Simulation summary

Q: What does DFT-r2SCAN give for RbNaTa2O6 (R3m)?
A: The net magnetization is 0.00 Bohr magnetons per atom.

Task: estimate the DFT-r2SCAN result for fluorite-type LaH2 (Fm-3m).
Answer: net magnetization 0.00 Bohr magnetons per atom

Task: estimate the r2SCAN+rVV10 result for NaAg₂BiCl₆ (C2/m).
Answer: net magnetization 0.00 Bohr magnetons per atom

Task: estimate the optB86b-vdW result for Ba₂OBr₂ (P3̄m1).
Answer: net magnetization 0.00 Bohr magnetons per atom

Task: estimate the r2SCAN+rVV10 result for SrLaON (I41md).
Answer: net magnetization 0.00 Bohr magnetons per atom

Q: What does DFT-r2SCAN give for Hf₂TaN₄ (I4/mmm)?
A: The net magnetization is 0.00 Bohr magnetons per atom.

Task: estimate the r2SCAN+rVV10 result for Ag₂CdTiS₄ (I4̄).
Answer: net magnetization 0.00 Bohr magnetons per atom

Q: What does r2SCAN+rVV10 give for Hg₅Re₂O₁₀ (P2₁/c)?
A: The net magnetization is 0.00 Bohr magnetons per atom.

Task: estimate the DFT-r2SCAN result for Ni5PdGaTe2 (I4mm) (remark: the magnetic order is undecided).
Answer: net magnetization 0.01 Bohr magnetons per atom

Task: estimate the r2SCAN+rVV10 result for Cs2RbCoCl6 (Fm-3m).
Answer: net magnetization 0.00 Bohr magnetons per atom

Q: What does DFT-r2SCAN give for In₃Pb (R3̄m)?
A: The net magnetization is 0.00 Bohr magnetons per atom.

Q: What does r2SCAN+rVV10 give for Cs₂Sn₂S₅ (C2/c)?
A: The net magnetization is 0.00 Bohr magnetons per atom.

Q: What does DFT-r2SCAN give for RbLiO (Cmce)?
A: The net magnetization is 0.00 Bohr magnetons per atom.

Q: What does DFT-PBEsol give for La₂ScMg (Fm3̄m)?
A: The net magnetization is 0.00 Bohr magnetons per atom.

Task: estimate the r2SCAN+rVV10 result for AsSeI (P2₁2₁2₁).
Answer: net magnetization 0.00 Bohr magnetons per atom

Q: What does r2SCAN+rVV10 give for Rb₂SeBr₆ (Fm3̄m)?
A: The net magnetization is 0.00 Bohr magnetons per atom.

Task: estimate the DFT-r2SCAN result for Ba2HfSe4 (I4/mmm).
Answer: net magnetization 0.00 Bohr magnetons per atom

Task: estimate the r2SCAN+rVV10 result for RbCu3Cl4 (C2).
Answer: net magnetization 0.00 Bohr magnetons per atom

Q: What does DFT-r2SCAN give for CdZrO₃ (R3c)?
A: The net magnetization is 0.00 Bohr magnetons per atom.

Task: estimate the r2SCAN+U result for Co3MnO4 (I4/mmm).
Answer: net magnetization 0.00 Bohr magnetons per atom

Task: estimate the r2SCAN+rVV10 result for HoCuS₂ (Pnma) (remark: 4f moments left out).
Answer: net magnetization 0.00 Bohr magnetons per atom

Task: estimate the DFT-r2SCAN result for CaN₈ (P4/mmm).
Answer: net magnetization 0.00 Bohr magnetons per atom

Task: estimate the r2SCAN+rVV10 result for SrCaSn (Pnma).
Answer: net magnetization 0.00 Bohr magnetons per atom

Q: What does DFT-HSE06 give for SrBiO₂Cl (Cmcm)?
A: The net magnetization is 0.00 Bohr magnetons per atom.

Q: What does r2SCAN+rVV10 give for ZrBr₂ (C2/m)?
A: The net magnetization is 0.00 Bohr magnetons per atom.

Task: estimate the r2SCAN+rVV10 result for CsSrPSeS₃ (Pnma).
Answer: net magnetization 0.00 Bohr magnetons per atom

Task: estimate the DFT-r2SCAN result for Hf3Zr3N (R3).
Answer: net magnetization 0.00 Bohr magnetons per atom

Q: What does DFT-r2SCAN give for SrLaOs₂N₄ (I4/mmm)?
A: The net magnetization is 0.00 Bohr magnetons per atom.

Task: estimate the rev-vdW-DF2 result for Sn₂TeI₂ (R3̄m).
Answer: net magnetization 0.00 Bohr magnetons per atom

Task: estimate the r2SCAN+rVV10 result for Li₃YBr₆ (C2/m).
Answer: net magnetization 0.00 Bohr magnetons per atom

Q: What does r2SCAN+rVV10 give for CuSe (Pa3̄)?
A: The net magnetization is 0.00 Bohr magnetons per atom.

Q: What does r2SCAN+rVV10 give for Cd2ZnTeO6 (P-1)?
A: The net magnetization is 0.00 Bohr magnetons per atom.